First-principles data

[DFT-r2SCAN] η2-CuAl [#12]: ρ_calc = 5.51 g/cm^3, E_compound − E_competing phases = -13 meV atom⁻¹, E_coh per atom = 3.99 eV per atom, electronic DOS g(EF) = 0.19 per eV per atom [experiment: density = 5.31 g/cm³ (η)]
[DFT-r2SCAN] MnCo₃Ga₂ [#65]: ρ_calc = 8.73 g/cm^3, E_compound − E_competing phases = 14 meV atom⁻¹, E_coh per atom = 4.05 eV per atom, electronic DOS g(EF) = 0.44 per eV per atom
[r2SCAN+rVV10] La3SnO6 [R-3]: ρ_calc = 6.04 g/cm^3, E_compound − E_competing phases = 121 meV atom⁻¹, E_coh per atom = 6.50 eV per atom
[DFT-r2SCAN] In₂Ga₄O₉ [#165]: ρ_calc = 6.77 g/cm^3, E_compound − E_competing phases = 49 meV atom⁻¹, E_coh per atom = 4.71 eV per atom
[DFT-r2SCAN] Mg2Pd2Ga [Immm]: ρ_calc = 6.35 g/cm^3, E_compound − E_competing phases = 29 meV atom⁻¹, E_coh per atom = 3.51 eV per atom, electronic DOS g(EF) = 0.35 per eV per atom
[r2SCAN+rVV10] defect chalcopyrite ZnGa2Se4 [I-4]: ρ_calc = 5.21 g/cm^3, E_compound − E_competing phases = -28 meV atom⁻¹, E_coh per atom = 3.41 eV per atom [experiment: density = 5.21 g/cm³ (defect chalcopyrite, structure type marked uncertain)]
[DFT-r2SCAN] Y₂Ir₃Si₄ [#64]: ρ_calc = 9.84 g/cm^3, E_compound − E_competing phases = 115 meV atom⁻¹, E_coh per atom = 6.36 eV per atom, electronic DOS g(EF) = 0.39 per eV per atom
[DFT-r2SCAN] CoV₁₆Si₇O₅₆ [#148]: ρ_calc = 3.03 g/cm^3, E_compound − E_competing phases = 64 meV atom⁻¹, E_coh per atom = 5.90 eV per atom
[r2SCAN+rVV10] SbAsS₃ [#62]: ρ_calc = 4.11 g/cm^3, E_compound − E_competing phases = 36 meV atom⁻¹, E_coh per atom = 3.23 eV per atom [experiment: SbAsS3 (getchellite, P21/c): density = 4.02 g/cm³ (from X-ray cell)]
[DFT-r2SCAN] B₂C₁₈O₄F₁₂ [#14]: ρ_calc = 2.08 g/cm^3, E_compound − E_competing phases = 222 meV atom⁻¹, E_coh per atom = 5.85 eV per atom
[DFT-r2SCAN] Cr₂C [#58]: ρ_calc = 6.06 g/cm^3, E_compound − E_competing phases = 13 meV atom⁻¹, E_coh per atom = 4.85 eV per atom, electronic DOS g(EF) = 0.30 per eV per atom
[DFT-r2SCAN] Na₂CdSnS₄ [#31]: ρ_calc = 3.13 g/cm^3, E_compound − E_competing phases = 35 meV atom⁻¹, E_coh per atom = 3.22 eV per atom
[r2SCAN+rVV10] Rb3Ag3Bi2 [R-3m]: ρ_calc = 6.13 g/cm^3, E_compound − E_competing phases = 9 meV atom⁻¹, E_coh per atom = 2.44 eV per atom
[r2SCAN+rVV10] Ce₃Pt₃Sb₄ [#220]: ρ_calc = 10.58 g/cm^3, E_compound − E_competing phases = -25 meV atom⁻¹, E_coh per atom = 5.42 eV per atom
[r2SCAN+rVV10] Rb₂ZrTe₃ [#14]: ρ_calc = 4.70 g/cm^3, E_compound − E_competing phases = -30 meV atom⁻¹, E_coh per atom = 3.75 eV per atom
[DFT-r2SCAN] Au8Sn3 [P-1]: ρ_calc = 14.07 g/cm^3, E_coh per atom = 3.38 eV per atom, electronic DOS g(EF) = 0.28 per eV per atom